{"formula": "1T-chromium ditelluride", "sg": "#164", "xc": "r2SCAN+rVV10", "D_calc [g/cm^3]": 6.51, "formation energy with respect to competing phases [meV atom⁻¹]": 18, "cohesive energy per atom [eV atom⁻¹]": 3.26, "density of states at the Fermi energy [per eV per atom]": 0.43}
{"formula": "Cu₃IrLa₂", "sg": "#166", "case": "(112̄0) face", "xc": "r2SCAN", "E_surf [J/m²]": 0.9}
{"formula": "NbTi", "sg": "#65", "xc": "r2SCAN", "volume [Å³ per atom]": 18}
{"formula": "Cs8In2O7", "sg": "P21/c", "xc": "r2SCAN", "shear modulus [GPa]": 12, "Young's modulus E [GPa]": 32}